DFT results

Co7Ge in Im-3m, No. 229; r²SCAN; volume 11.3 Å³/atom
Ca5Fe6O14 in Cm, No. 8; r²SCAN; volume 13.8 Å³/atom
Cr3SiTe4 in Cmmm, No. 65, non-spin-polarized; r²SCAN; density 5.46 g/cm3; cohesion energy 2.76 eV/atom; total density of states (TDOS) at E_F 0.924 per eV per atom
BaMoO3 in P63/mmc, No. 194; r²SCAN; E_form -2.61 eV/atom [observed: BaMoO3 (Pm-3m): formation enthalpy -1234 kJ/mol, or -2.558 eV/atom]
Mo2O2BrCl5 in P21, No. 4; r2SCAN+U+rVV10; density 3.47 g/cm3; signed distance to the hull of all other phases (positive above) 23 meV atom⁻¹
VMn4H5 in I4/m, No. 87; r²SCAN; density 6.04 g/cm3; signed distance to the hull of all other phases (positive above) 33 meV atom⁻¹; cohesion energy 3.01 eV/atom; total density of states (TDOS) at E_F 0.31 per eV per atom
InAlSe3 in Cmc21; r2SCAN+rVV10; density 4.90 g/cm3; cohesion energy 3.74 eV/atom
Sr2YGaO5 in P4/nmm, no spin; r2SCAN+U; computed band gap E_g 2.71 eV
BaAgZnO3 in Cm; r²SCAN; density 5.92 g/cm3; signed distance to the hull of all other phases (positive above) 86 meV atom⁻¹; cohesion energy 4.02 eV/atom; total density of states (TDOS) at E_F 0.16 per eV per atom
dinickel boride (Ni2B) in Cmce, No. 64; r²SCAN; shear modulus of elasticity 50.7 GPa; Young modulus 143 GPa
CsK4BaMg8Ga8(NO)F48·2H2O in P1, No. 1, (-111) facet; r²SCAN; surface energy 0.54 J/m^2
Ni3HfO5 in Cmcm, No. 63; r2SCAN+U; density 8.19 g/cm3
LaBi2ScO6 in P4/mmm; r2SCAN+rVV10; computed band gap E_g 1.49 eV
strontium gallium tantalate (Sr2GaTaO6) in I4/m, No. 87; r²SCAN; density 7.07 g/cm3; signed distance to the hull of all other phases (positive above) -35 meV atom⁻¹; cohesion energy 6.19 eV/atom
TiTaN3 in Ibca; r²SCAN; volume 11.1 Å³/atom
SrMgZr3CN4 in R3m, No. 160; HSE06; computed band gap E_g 0.09 eV